DFT results

1. hexagonal GeO2, +1.5% biaxial strain in the (11-20) plane: PBE0@PBE calculated band gap 5.77 eV [experiment: unstrained GeO2 (hexagonal, quartz type, P3121): band gap = 6.6 eV]
2. Mg3SeTe2 (space group #44), +2.25% biaxial strain in the (010) plane, other dimensions held: r²SCAN lowest optical phonon at the zone centre (negative if imaginary) 58.63 cm⁻¹
3. CdIn2O4 (space group Imma): HSE06 calculated band gap 1.63 eV
4. GeS2, sheet: revPBE+D3(BJ) hole mass (harmonic mean over directions) 0.708 m_e
5. Si3C5, sheet: PBEsol+D3(BJ) (remark: doubtful) electron affinity 4.33 eV
6. magnesium lithium phosphide MgLiP (space group #62): PBE (remark: without LO-TO splitting) highest zone-center phonon frequency 443 cm⁻¹
7. MoSi2-type AlAu2 (space group #139): PBEsol formation energy -0.35 eV per atom [experiment: AlAu2 (phase not stated): formation enthalpy = -0.361 eV/atom (298 K)]
8. molybdenum tantalum nitride MoTaN2 (space group #187): LDA formation energy -0.97 eV per atom
9. ordered In0.2Ga0.8Sb (space group #8): SevenNet-l3i5 (machine-learned potential) elastic Debye temperature 183.2 K
10. KBiHf2O6 (space group Pmm2): PBE calculated smallest direct gap 3.337 eV
11. vanadium tantalum oxide VTaO4 (space group #115), on the lattice of LuTaO4: PBE mean distance to the nearest neighbour 2.006 Å, mean distance from the V site to its 4 nearest neighbours 2.037 Å
12. ZrN (space group P63/mmc), +3% biaxial strain in the (0001) plane: r²SCAN lowest optical phonon at the zone centre (negative if imaginary) 157.6 cm⁻¹
13. tantalum niobium vanadium nitride TaNbVN3 (space group #6), +2.4% biaxial strain in the (100) plane: MACE-MPA-0 (machine-learned potential) volume 10.6 Å³ per atom
14. intermetallic La2Ag4MgIn (space group #123): PBE formation energy -0.32 eV per atom
15. Al4P2AsSb (space group #25): PET-OMat-S (machine-learned potential) volume 23.6 Å³ per atom
16. intermetallic Ru4Mo3 (space group #166): PBEsol density of states within about 0.2 eV of the Fermi level 1.200 states/eV per atom
17. CdZnTe2 (space group R3m), on the lattice of HgZnTe2: PBE calculated smallest direct gap 0.610 eV
18. scandium lutetium tantalum oxide ScLuTa2O8 (space group #3), +3% uniaxial strain along [001], other dimensions held: PBE mean distance to the nearest neighbour 1.995 Å, shortest distance from O to its first shell of neighbours 1.913 Å, longest distance from O to its first shell of neighbours 2.299 Å
19. molybdenum arsenide MoAs (space group #194): LAK density of states within about 0.2 eV of the Fermi level 0.447 states/eV per atom, mean Fermi velocity 5.649 10⁵ m/s
20. Hg4Zn4S7Se (space group P3m1): r2SCAN+D3(BJ) mean electron effective mass 0.10 electron masses
21. WMoTe4, sheet, +2% uniaxial strain along a shortest lattice vector, other dimensions held: PBEsol density of states at the Fermi level 0.144 states/eV per atom, energy relative to the unstrained cell 3.577 meV/atom, uniaxial stress, positive in tension 1.600 N/m
22. ZrWO4 (space group Pc): PET-OMat-S (machine-learned potential) lowest optical phonon at the zone centre (negative if imaginary) 93.05 cm⁻¹
23. SiGe (space group Cm), -1.6% biaxial strain in the (010) plane: HSE06 calculated band gap 0.91 eV [experiment: Si0.5Ge0.5 (alloy, amorphous): optical gap = 1.45 eV (film, hydrogenated a-Si,Ge:H, about 50 at.% Ge, glow discharge, Tauc plot)]
24. HfZrGe2O8 (space group #82), -3% biaxial strain in the (001) plane: PBEsol volume 10.0 Å³ per atom
25. ZrTi3Si3Ge (space group #6): MACE-MPA-0 (machine-learned potential) shear modulus (Hill average) 84.00 GPa, Young's modulus (Hill average) 211.3 GPa, Poisson's ratio (Hill average) 0.258, longitudinal speed of sound in a polycrystal 7.087 km/s, transverse speed of sound in a polycrystal 4.048 km/s, elastic Debye temperature 533.0 K
26. neodymium iron gold silicide NdFeAuSi3 (space group #187): PBE formation energy -0.28 eV per atom
27. GaAlAsSb (space group #160), +3% biaxial strain in the (0001) plane, other dimensions held: HSE06@PBE calculated band gap 0.72 eV
28. sodium lanthanum ruthenium oxide NaLaRu2O6 (space group #123): SevenNet-l3i5 (machine-learned potential) elastic constant C44 30.68 GPa, Poisson's ratio (Hill average) 0.377, longitudinal speed of sound in a polycrystal 6.106 km/s, transverse speed of sound in a polycrystal 2.717 km/s, elastic Debye temperature 394.0 K
29. iridium molybdenum oxide IrMoO5 (space group #38): PBE volume 13.3 Å³ per atom
30. SiSSe (space group P1): PBEsol density 3.256 g/cm³, mean distance to the nearest neighbour 2.196 Å, lattice constant a 5.918 Å, lattice constant b 6.012 Å, lattice constant c 8.015 Å, mean distance from the Si site to its 4 nearest neighbours 2.220 Å [experiment: SiSSe (phase not stated): density = 2.67 g/cm³ (orthorhombic, shock-synthesised, X-ray density)]
31. lanthanum chromium germanide LaCrGe2 (space group #63), +2.25% shear strain between [100] and [001]: MACE-MPA-0 (machine-learned potential) energy relative to the unstrained cell 0.157 meV/atom, shear stress 0.105 GPa
32. platinum palladium nickel silicide PtPd2Ni5Si8 (space group #6), -3% biaxial strain in the (100) plane: PET-OMat-S (machine-learned potential) energy relative to the unstrained cell 14.84 meV/atom, mean in-plane stress, positive in tension -6.242 GPa